First-principles data

| Crystal | Case | Functional | Remark | log10 of the reaction rate per free site (s⁻¹) from the gas phase at 1 Torr and 100 °C | log10 of the reaction rate per free site (s⁻¹) from the gas phase at 1 Torr and 200 °C | log10 of the reaction rate per free site (s⁻¹) from the gas phase at 1 Torr and 300 °C | log10 of the reaction rate per free site (s⁻¹) from the gas phase at 1 Torr and 400 °C |
|---|---|---|---|---|---|---|---|
| α-cristobalite SiO2(101) with a single-silanol density of 4.9 nm⁻² | reaction O-Sn(NMe2)3* + H2 → O-SnH(NMe2)2* + HNMe2 (co-reactant's ligand exchange; following O-H* + Sn(NMe2)4 → O-Sn(NMe2)3* + HNMe2; the grafted Sn is bonded to one O of the surface), cell area 1.63 nm² | transition-state theory on HSE06-D3(BJ)//r²SCAN+rVV10 with a CCSD(T) cluster correction | r2SCAN+rVV10 missed its lab check on barriers | -9.1 | -6.4 | -4.6 | -3.4 |